Within OFR2, a neutral scandium vacancy defect in ScInGaN3 in Cc, #9 (36-atom host supercell) is found to have a total magnetic moment per cell of 3 μ_B and a largest on-site spin moment of 0.573 μ_B.

A neutral argon interstitial in SrZnB2O5 in C2, #5 (27-atom supercell, referenced to the pure elements) was studied in TPSS (remark: doubtful: it includes the strain energy of another functional's geometry), where its energy of formation equals 3.19 eV.